DFT results

MoSi2-type AlCr2
functional: BLYP
mean density of states in a window of roughly ±0.4 eV centred on EF: 0.781 states/eV per atom

Ba4Zn4N (I4/mmm), Rb substituting for Ba, 1 in 16
functional: PBEsol
mean density of states in a window of roughly ±0.4 eV centred on EF: 0.699 states/eV per atom

Al5CuNi2Ti2 (P4/mbm)
functional: HSE06
mean density of states in a window of roughly ±0.4 eV centred on EF: 0.291 states/eV per atom

HfTi3Al2 (P-3m1), Pb substituting for Al, 1 in 12
functional: optPBE-vdW
mean density of states in a window of roughly ±0.4 eV centred on EF: 1.013 states/eV per atom

1T-NbS2 (P-3m1), Ge substituting for Nb, 1 in 9
functional: r2SCAN+D3(BJ)
mean density of states in a window of roughly ±0.4 eV centred on EF: 0.455 states/eV per atom

Fe3TiC (Pm-3m)
functional: PBEsol
mean density of states in a window of roughly ±0.4 eV centred on EF: 0.654 states/eV per atom

Al8CoHf2 (P4/mmm), neutral Al vacancy defect (Vac_Al) (site 1 of 3), 33-atom host supercell
functional: r2SCAN+SOC
mean density of states in a window of roughly ±0.4 eV centred on EF: 0.325 states/eV per atom

AuY2 (Pnma), Cd on the Au site (Cd_Au), 1 out of 8
functional: r2SCAN
mean density of states in a window of roughly ±0.4 eV centred on EF: 0.770 states/eV per atom